- amorphous phase of In-Ga-Zn-O with 1:3:2 cation stoichiometry, Ga atom (with a share of the trapped electrons; neighbours O at 1.92, 1.93 and 2.01 Å; nearest metal Zn at 2.44 Å; 1.61 Å from the defect) at an O vacancy (charge 0; the missing O was bonded to 1 Ga and 3 Zn; nearest metals Zn at 1.4 Å, Ga at 1.6 Å, Zn at 2.0 Å, Zn at 2.0 Å and Ga at 3.1 Å): r²SCAN (remark: a learned potential made the glass) gain of s electrons in the atom's sphere (relative to the same atom without the defect) 0.12